Computed values

formula, space group, theory, remark, result
TaW7, "P4/mmm, no. 123", r2SCAN+rVV10, -, ratio of the second-greatest to the greatest of the three principal plasma energies 1; share of sunlight that a flat surface absorbs 38 %; transmittance of daylight through a film 10 nm thick 19 %; plasmonic quality −ε1/ε2 at 1064 nm 0.22; reflectance at 1064 nm 65 %; contrast of the reflectance between polarisations at 1064 nm 3 points
ScPdZn, "Cmcm, no. 63", r²SCAN, -, ratio of the second-greatest to the greatest of the three principal plasma energies 0.77; share of sunlight that a flat surface absorbs 39 %; transmittance of daylight through a film 10 nm thick 41 %; plasmonic quality −ε1/ε2 at 633 nm 0.51; reflectance at 633 nm 58 %; contrast of the reflectance between polarisations at 633 nm 10 points
AlNb3N4, "Pm-3m, no. 221", r²SCAN, -, ratio of the second-greatest to the greatest of the three principal plasma energies 1; share of sunlight that a flat surface absorbs 13 %; transmittance of daylight through a film 10 nm thick 48 %; plasmonic quality −ε1/ε2 at 800 nm 4.46; reflectance at 800 nm 93 %; contrast of the reflectance between polarisations at 800 nm 0 points
Ti4WC5, "R-3m, no. 166", r²SCAN, -, ratio of the second-greatest to the greatest of the three principal plasma energies 1; share of sunlight that a flat surface absorbs 48 %; transmittance of daylight through a film 200 nm thick 0.00 %; plasmonic quality −ε1/ε2 at 555 nm 0.00; reflectance at 555 nm 42 %; contrast of the reflectance between polarisations at 555 nm 1 points
Cu8Ge, "I4/mmm, no. 139", r²SCAN, -, ratio of the second-greatest to the greatest of the three principal plasma energies 0.91; share of sunlight that a flat surface absorbs 21 %; transmittance of daylight through a film 200 nm thick 0.00 %; plasmonic quality −ε1/ε2 at 555 nm 1.08; reflectance at 555 nm 67 %; contrast of the reflectance between polarisations at 555 nm 5 points
Y4Ni2GaGe4, "C2/m, no. 12", r²SCAN, -, ratio of the second-greatest to the greatest of the three principal plasma energies 0.91; share of sunlight that a flat surface absorbs 47 %; transmittance of daylight through a film 10 nm thick 24 %; plasmonic quality −ε1/ε2 at 633 nm 0.00; reflectance at 633 nm 51 %; contrast of the reflectance between polarisations at 633 nm 11 points
TmTa2B6, P6/mmm, r²SCAN, -, ratio of the second-greatest to the greatest of the three principal plasma energies 1; share of sunlight that a flat surface absorbs 39 %; transmittance of daylight through a film 200 nm thick 0.00 %; plasmonic quality −ε1/ε2 at 555 nm 0.00; reflectance at 555 nm 48 %; contrast of the reflectance between polarisations at 555 nm 4 points
Sc3ReO, "R-3c, no. 167", r²SCAN, -, ratio of the second-greatest to the greatest of the three principal plasma energies 0.90; share of sunlight that a flat surface absorbs 42 %; transmittance of daylight through a film 10 nm thick 26 %; plasmonic quality −ε1/ε2 at 633 nm 0.14; reflectance at 633 nm 57 %; contrast of the reflectance between polarisations at 633 nm 8 points
Li3Ba4H10, "I4/mmm, no. 139", r²SCAN, "only rough, in a semimetal", ratio of the second-greatest to the greatest of the three principal plasma energies 1
ZrGe, Pnma, r2SCAN+rVV10, -, ratio of the second-greatest to the greatest of the three principal plasma energies 0.95; share of sunlight that a flat surface absorbs 46 %; transmittance of daylight through a film 10 nm thick 27 %; plasmonic quality −ε1/ε2 at 633 nm 0.00; reflectance at 633 nm 51 %; contrast of the reflectance between polarisations at 633 nm 5 points
ScTe, "P63/mmc, no. 194", r²SCAN, -, ratio of the second-greatest to the greatest of the three principal plasma energies 1; share of sunlight that a flat surface absorbs 50 %; transmittance of daylight through a film 10 nm thick 70 %; plasmonic quality −ε1/ε2 at 250 nm 0.00; reflectance at 250 nm 34 %; contrast of the reflectance between polarisations at 250 nm 5 points
Zr4CN3, "R-3m, no. 166", r²SCAN, -, ratio of the second-greatest to the greatest of the three principal plasma energies 1; share of sunlight that a flat surface absorbs 25 %; transmittance of daylight through a film 10 nm thick 77 %; plasmonic quality −ε1/ε2 at 633 nm 4.76; reflectance at 633 nm 88 %; contrast of the reflectance between polarisations at 633 nm 0 points